DFT results

HSE06 on r²SCAN geometries run on 3C-SiC (F-43m) with In on 3.12% of the C sites (1.5×10²¹ cm⁻³), periodic array of neutral dopants, at the undoped r2SCAN lattice, no spin-orbit coupling (remark: not checked against measurements) finished: calculated mean energy of the lowest minority-spin In p level in the gap (above the valence band edge) = 1.67 eV, calculated bottom of the lowest minority-spin In p level in the gap (above the valence band edge) = 1.67 eV, calculated top of the lowest minority-spin In p level in the gap (above the valence band edge) = 1.67 eV, filling of the lowest minority-spin In p level in the gap = 100 %, share on In of the lowest minority-spin In p level in the gap = 32 %